Computed values

monoclinic hafnium oxide [P2₁/c, no. 14], Hf vacancy adjacent to Ti substituting for Hf by r2SCAN (remark: Ti_Hf–v_Hf(-4) may not be converged; Ti_Hf–v_Hf can rearrange into a lower defect; v_Hf(-4) may not be converged) => binding energy (positive if they attract) (Ti_Hf(0) + v_Hf(-4) → Ti_Hf–v_Hf(-4)) 0.58 eV
α-alumina, interstitial H atom adjacent to C substituting for Al by HSE06 (remark: C_Al–H_i(-4) can rearrange into a lower defect; some electrons of C_Al–H_i(-4) may be the host's own; C_Al–H_i(-4) may not be converged; the host may rearrange around C_Al(-3)) => binding energy (positive if they attract) (C_Al(-3) + H_i(-1) → C_Al–H_i(-4)) 2.04 eV
monoclinic ZrO2 [P21/c], Ge on Zr's site next to interstitial F by HSE06 (remark: Ge_Zr–F_i(+2) can rearrange into a lower defect; Ge_Zr–F_i can rearrange into a lower defect; the host may rearrange around Ge_Zr–F_i(+2); F_i(+1) can rearrange into a lower defect; F_i can rearrange into a lower defect) => binding energy (positive if they attract) (Ge_Zr(+1) + F_i(+1) → Ge_Zr–F_i(+2)) 0.14 eV